Simulation summary

InTlNaCl3 (No. 11); r2SCAN+rVV10; formation enthalpy -1.4 eV atom⁻¹
Ga3IrRu2 (No. 123); r²SCAN; shear modulus μ 105 GPa; Young's modulus 274 GPa; transverse contraction ratio 0.31; mass density 12.3 g/cm³; bulk modulus of elasticity 235 GPa; universal elastic anisotropy index 0.03
Ga2Co2Y (No. 129); r²SCAN; main component Vzz of the EFG tensor at Y 1.54 ×10²¹ V/m²; Y quadrupolar asymmetry parameter ηQ 0.00
Ca3SbP (No. 161); r2SCAN+rVV10; hole eff. mass (ab plane) 1.8 mₑ; hole effective mass along c 0.22 mₑ
BiSn2Ag (No. 63); r2SCAN+rVV10; nearest-neighbour bond length d(Ag–Sn) 2.97 Å; nearest-neighbour bond length d(Ag–Bi) 3.02 Å
Cs3NdNb2O8 (P-3m1); HSE06 (remark: 4f levels left out); computed direct band gap 5.92 eV
SnGaIn14 (No. 123); r²SCAN (remark: elastically unstable); mass density 7.20 g/cm³
Rb2ThS4H2 (No. 12); r2SCAN+rVV10; nearest-neighbour bond length d(H–S) 1.35 Å; nearest-neighbour bond length d(Th–S) 2.78 Å; nearest-neighbour bond length d(Rb–S) 3.32 Å